First-principles data

r2SCAN meta-GGA predicts that BaRuIn4 (Pmma, No. 51) has an average QTAIM charge of Ba of 1.19 e, an average QTAIM charge of Ru of -0.93 e and an average QTAIM charge of In of -0.06 e.
r2SCAN meta-GGA gives YAu2ZnGa (I-4m2, No. 119) a first-neighbor distance r(Au–Ga) of 2.64 Å, a first-neighbor distance r(Au–Zn) of 2.64 Å and a first-neighbor distance r(Y–Au) of 3.11 Å.
r²SCAN+rVV10 gives ZnGeF4 (P-1, No. 2) an E_form of -2.4 eV/atom.
r2SCAN meta-GGA predicts that Ba2Mg4InSi3 (P-4m2, No. 115) has an average Bader volume of Ba of 28.5 Å3, an average Bader volume of Mg of 7.7 Å3, an average Bader volume of In of 37.0 Å3 and an average Bader volume of Si of 42.7 Å3.
r²SCAN+rVV10 gives Ba2CaAu3Bi4 (P-4m2, No. 115) an average volume per atom of 30 Å³ per atom.
r2SCAN meta-GGA gives Hf5In3B (P6_3/mcm, No. 193) a reflectance at a wavelength of 450 nm of 49 %, a reflectance at a wavelength of 550 nm of 49 %, a reflectance at a wavelength of 633 nm of 53 % and a reflectance at a wavelength of 650 nm of 54 %.
r2SCAN meta-GGA gives CsKGeF6 (P312) an EFG tensor eigenvalue Vzz for F of 13.4 ×10²¹ V/m² and an asymmetry parameter of the electric field gradient at F of 0.05.
HSE06 hybrid DFT predicts that MgTe2O5 (Pbcn, No. 60) has a theoretical E_gap of 3.4 eV.
r²SCAN+rVV10 predicts that Cs2Ag2NpTe4 (C2/m, No. 12) has a me* of 3.70 m₀.
r2SCAN meta-GGA predicts that Li2BeGeSe4 (I-4, No. 82) has an average volume per atom of 22 Å³ per atom.
r2SCAN meta-GGA gives Ir2CrAl (I4/mmm, No. 139) a L* value of 80, an a* of -2, a CIELAB yellow-blue coordinate b* of -1 and a chroma (C*ab) of 2.
r2SCAN meta-GGA gives Ti2IrAu (P4/mmm, No. 123) a first-neighbor distance r(Ti–Ir) of 2.69 Å and a first-neighbor distance r(Ti–Au) of 2.88 Å.
r2SCAN meta-GGA gives Mg3ZnO4 (Cmmm, No. 65) a theoretical E_gap of 4.2 eV.
r²SCAN+rVV10 predicts that Cs3Cd2SnCl9 (P-3m1, No. 164) has an average Bader volume of Cs of 38.5 Å3, an average Bader volume of Cd of 15.5 Å3, an average Bader volume of Sn of 20.2 Å3 and an average Bader volume of Cl of 31.6 Å3.
r²SCAN+rVV10 shifted to the HSE06 gap gives CeBr2Cl (Cmcm, No. 63) an E_onset (direct absorption, α = 1/μm) of 4.25 eV, a theoretical optical absorption onset relative to Eg of 0.04 eV, an E_onset (direct absorption, α = 10/μm) of 6.50 eV, a coefficient of direct absorption for 589 nm light of 0.00 per μm and a η_max of an ideal 0.5 μm thick solar cell (direct transitions only) of 0.0 %.
r2SCAN meta-GGA predicts that Eu4Ir (I4_1/amd, No. 141) has a volume-specific absorption cross-section σ_abs/V of a small sphere in H₂O (400–700 nm) of 25 μm²/μm³ and a volume-specific absorption cross-section σ_abs/V of a small sphere in H₂O (700–1350 nm) of 7.4 μm²/μm³.
r2SCAN meta-GGA gives W2RhPt5 (Amm2) a L* value of 81, an a* of 2, a CIELAB yellow-blue coordinate b* of -2 and a chroma (C*ab) of 3.
HSE06 hybrid DFT gives Hg2VF8 (C2/m, No. 12) a max abs(m) in V atomic spheres of 0.76 μ_B.
r2SCAN meta-GGA predicts that Ag8Se (I4/mmm, No. 139) has a bare Drude plasma energy of 4.01 eV, a quasi-static Q_LSPR (−ε1/ε2) at 633 nm of 0.45, a percentage of solar radiation absorbed by an opaque slab of 36 %, a luminous transmittance T_lum for a 10 nm thin film of 28 %, a spectral width of the hyperbolic regime of 0.00 eV and a mean imaginary part of the interband dielectric function from 800 to 2500 nm of 42.
r2SCAN meta-GGA gives Nb5GaAs2 (I4/mcm) a ρλ along the worst axis of 22.4 ×10⁻¹⁶ Ω m².
r2SCAN meta-GGA predicts that CaYCuS3 (Pnma, No. 62) has a bulk elastic modulus of 63 GPa.
r2SCAN meta-GGA gives CaNi2Zn3 (P6/mmm, No. 191) an average QTAIM charge of Ca of 1.37 e, an average QTAIM charge of Ni of -0.50 e and an average QTAIM charge of Zn of -0.12 e.
r²SCAN+rVV10 predicts that HgSnSe (R3m, No. 160) has an E_form of -0.1 eV/atom.
r²SCAN+rVV10 predicts that CrAmO6 (C2, No. 5) has a magnetic moment of 0.4 μB per atom.